Task: estimate the r²SCAN + spin-orbit coupling result for C13H13BrN2O5 (space group P21).
Answer: Eg (r2SCAN+SOC) 2.30 eV